First-principles data

Calculations on gaseous Sc(Me-amd)3 (10 Pa in 100 Pa of N2, Me-amd: N,N'-dimethylacetamidinate) with unimolecular rate theory on ωB97M(2)//PBE0-D3(BJ) (remark: the same calculation in ωB97M-V missed its lab check on main-group rates) yield a log10 of the upper-bound overall first-order rate of one-step unimolecular decomposition in s⁻¹ at 100 °C of -20.5, a log10 of the upper-bound overall first-order rate of one-step unimolecular decomposition in s⁻¹ at 200 °C of -12.3, a log10 of the upper-bound overall first-order rate of one-step unimolecular decomposition in s⁻¹ at 300 °C of -6.8 and a log10 of the upper-bound overall first-order rate of one-step unimolecular decomposition in s⁻¹ at 400 °C of -3.0.
With unimolecular rate theory on r2SCAN-D4//PBE0-D3(BJ), we obtain for gaseous CoH(PF3)4 (10 Pa in 100 Pa of N2) (remark: the same calculation in ωB97M-V missed its lab check on main-group rates) a log10 of the upper-bound overall first-order rate of one-step unimolecular decomposition in s⁻¹ at 300 °C of 0.6.
Calculations on gaseous Ru(Me-amd)2(CO)2 (10 Pa in 100 Pa of N2, Me-amd: N,N'-dimethylacetamidinate) with unimolecular rate theory on r2SCAN-D4//PBE0-D3(BJ) (remark: the same calculation in ωB97M-V missed its lab check on main-group rates) yield a log10 of the upper-bound overall first-order rate of one-step unimolecular decomposition in s⁻¹ at 200 °C of -1.7.